atomic H adsorbed on Si(111), with one CH3 on each top Si atom, coverage 0.87 per nm², reacted: CH4 (with CH3 from the surface, unbound) by RPBE-D3//r2SCAN+rVV10 (remark: not checked against measurements; other products may be lower) -> E_ads for reactive adsorption from the gas phase (negative if exothermic) -1.71 eV
pristine am-InGaZnO4 surface, surface In atom (bonded to 4 O, and to Cl of the adsorbate; 1.2 Å below the adsorbate-free surface's top heavy atom) beside intact adsorbed ZrCl4, at a coverage of 0.86/nm² by r2SCAN ΔSCF on r2SCAN+rVV10 geometries (remark: its lab check passed, but had no case like this; one small patch, and a learned potential made the glass) -> indium 3d5/2 core-electron binding energy shift (ΔCEBE) from the same level in the substrate 0.28 eV, initial-state contribution to the substrate-referenced indium 3d5/2 binding-energy shift 0.22 eV, In 3d5/2 XPS shift due to final-state effects, measured from the substrate's own peak 0.06 eV
B-substituted wurtzite AlN (8.33% of all cation sites) with neighboring c-plane cation layers filled one by one, stress-free conditions, Al44B4N48 computational cell, 48 formula units reversing polarization by the lowest-barrier unconstrained path located by PBEsol (remark: not checked against measurements) -> ΔEsw (switching barrier) 88.7 meV per formula unit
step in which adsorbed MoF5 and adsorbed SiCl3 react to give adsorbed MoF4 and adsorbed SiCl3F on Si-terminated tetragonal MoSi2(112) by r2SCAN+rVV10//rev-vdW-DF2 (remark: the same calculation in rev-vdW-DF2 missed its lab check; a lower path, on which other bonds change too, may exist; further bonds break past the saddle) -> E_act vs. separately adsorbed reactants 1.35 eV
gas-phase dissociation SiI(OMe)2 → SiI(OMe) + OCH3 by PBE0-D3(BJ)//ωB97X-D3(BJ) (remark: not checked against measurements) -> ΔE_diss(0 K) 2.88 eV
clean tungsten (110) surface, ordered monolayer of the alkyne C14H26 (R-C≡CH → RCC* + ½ H2, R = dodecyl), 2-molecule cell, 4.04 molecules/nm² by BEEF-vdW on rev-vdW-DF2 geometries (remark: not checked against measurements) -> reaction energy per molecule relative to the uncoated surface and gas-phase molecules (negative = favorable) -4.14 eV, work function Φ of the uncoated substrate 5.07 eV
the reaction SiBr3Cl* → SiBr2Cl* + Br* on Si-terminated Mo3Si(110) by r2SCAN+rVV10//rev-vdW-DF2 (remark: the same calculation in rev-vdW-DF2 missed its lab check; DFT didn't follow the whole path) -> energy barrier for the surface reaction from the adsorbed initial state 0.20 eV, apparent activation barrier, referenced to the gas-phase reactant -0.46 eV
gaseous SnF(NH2)3⁻, doublet, anion of: triamidofluorotin by ωB97X-D3(BJ) -> algebraically smallest sum of Hirshfeld atomic spin populations over one amido ligand 0.04, highest Hirshfeld spin population of any NH2 group 0.23